Crystal, Symmetry, Functional, Perceptual lightness L*, CIE 1976 a* coordinate, Yellowness (b*), C*ab
Sr2PtGa4Sn2, "I4/mmm, tetragonal", DFT-r2SCAN, 80, 2, -4, 4
PtCuZn, "P3m1, trigonal", DFT-r2SCAN, 82, -1, 5, 5